Simulation summary

Q: What does r2SCAN0 give for orthorhombic SrO2H2 in Pnma?
A: The calculated direct gap E_g^dir is 7.20 eV.